Simulation summary

When LaYPdSe3 [P21/m] is calculated with r2SCAN, the r2SCAN gap without the coupling is 0.17 eV.